DFT results

1. In3Ga11 (Immm): DFT-r2SCAN width of the hyperbolic frequency range 0.00 eV, mean ε2 over 800–2500 nm (interband only, no Drude term) 115
2. Au3Nb12Rh (Pmmm): DFT-r2SCAN width of the hyperbolic frequency range 0.00 eV, mean ε2 over 800–2500 nm (interband only, no Drude term) 72
3. LaNiCu2Ga (Imm2): DFT-r2SCAN width of the hyperbolic frequency range 0.00 eV, mean ε2 over 800–2500 nm (interband only, no Drude term) 47
4. Ba2RhZn2 (C2/m): DFT-r2SCAN width of the hyperbolic frequency range 0.00 eV, mean ε2 over 800–2500 nm (interband only, no Drude term) 28